{"formula": "HfZrSe2Te2", "sg": "Pm", "xc": "DFT-LDA", "enthalpy of formation [eV per atom]": -1.10}